Q: What does vdW-DF give for an As-for-S substitution (As_S) (next to 2 Au) in LaAuS2 [Pc] (1 in 16)?
A: The total spin moment m_s of the cell is 1 Bohr magnetons and the max. atomic spin moment m_s is 0.610 Bohr magnetons.

Q: What does DFT-r2SCAN give for a neutral I-on-Te antisite (I_Te) in tetragonal Rb2TeI6 (36-atom cell)?
A: The total spin moment m_s of the cell is 1 Bohr magnetons and the max. atomic spin moment m_s is 0.303 Bohr magnetons.